At the r2SCAN+D4 level, Ga_In^0 (site 2 of 2) in In2GaAs3 (P21, No. 4) (24-site supercell, all Δμ = 0 relative to the elemental phases) (remark: doubtful: it includes the strain energy of another functional's geometry) shows a ΔE_f of -0.02 eV.
According to DD-RSH-CAM, ZrNb3O6 (R-3, No. 148) has a calculated widest gap in the density of states around E_F of 2.323 eV and a calculated E_gap (HOMO-LUMO) of 2.323 eV.
According to DFT (r2SCAN), a neutral H vacancy in K3H2F (I4/mmm) (30-atom cell) has a total spin magnetic moment of the cell of 1 μ_B and a highest spin magnetic moment among all atomic sites of 0.021 μ_B.
According to hybrid DFT (HSE06), Sn substituting for Al in Ni4Cu3Al (Pmm2) (1 in 4) has a ΔE_sub of 1.51 eV.
At the r2SCAN+rVV10 level, Te_Br (2-fold site) in potassium tribromide (R-3m, No. 166) (1 of 24 replaced) shows a total spin magnetic moment of the cell of 1 μ_B and a highest spin magnetic moment among all atomic sites of 0.511 μ_B.
At the hybrid DFT (HSE06) level, Pd2Ge (I4/mmm, No. 139) shows an electronic density of states near the Fermi level (within about 0.4 eV) of 0.260 states/eV per atom.
At the DFT (r2SCAN) level, As_Se in CdHg2S2Se (Cmc21, No. 36) (1 of 6 replaced) shows a unit cell dimension a of 12.71 Å, a cell length b of 7.317 Å, a unit cell dimension c of 6.939 Å, an average nearest-neighbor distance at the 4-coordinate dopant site of 2.570 Å and a relative change in volume per atom of -0.201 %.
At the OFR2 level, V_Te^0 in ordered PbS0.75Te0.25 (Amm2, No. 38) (32-site supercell, all Δμ = 0 relative to the elemental phases) (remark: doubtful: it includes the strain energy of another functional's geometry) shows a ΔE_f of 2.18 eV.
At the hybrid DFT (HSE06) level, Li substituting for V in C15 TaV2 (Fd-3m) (1 in 16) shows a ΔE_sub of 1.94 eV.
According to PET-OMat-S (machine-learned potential), NaCu4SeS3 (P3m1) has an E_f of -0.36 eV per atom.
At the r2SCAN+rVV10 level, V_La^0 in KLaFe2O6 (P4/mmm, No. 123) (supercell size: 40 atoms) (remark: doubtful) shows a total spin magnetic moment of the cell of 30.25 μ_B.
Measurements on LaZnPO (P4/nmm) find a band gap of 1.5 eV (approximate). According to DFT-PBEsol, LaZnPO (P4/nmm, No. 129) has a calculated bandgap energy of 0.49 eV.
According to hybrid DFT (HSE06), BaCaB4F16 (C2/m) (remark: doubtful) has a hole effective mass (harmonic mean over directions) of 4.445 m_0.
According to DFT-PBEsol, Zn_Ga in GaBAs2 (P3m1, No. 156) (1 of 9 replaced) (remark: doubtful) has a ΔE_sub of -0.04 eV.
According to mBJ, V_H^0 in LiF2H (P63/mmc, No. 194) (supercell size: 32 atoms) has a total spin magnetic moment of the cell of 1 μ_B and a highest spin magnetic moment among all atomic sites of 0.499 μ_B.
According to r2SCAN+rVV10, Ni substituting for Pt in PdPtSn (P-62m) (1 in 9) has an electronic density of states near the Fermi level (within about 0.4 eV) of 0.286 states/eV per atom.